Computed values

compound, method, remark, thermochemical threshold energy at 0 K [eV]
loss of F⁻ from MoOF3 on gas-phase electron attachment to leave neutral MoOF2, ωB97M-V//ωB97X-D3(BJ), not checked against measurements, 1.27